At the G0W0@r2SCAN level, WVBiO7 (P-1, triclinic) shows a calculated band gap by G0W0 of 3.27 eV.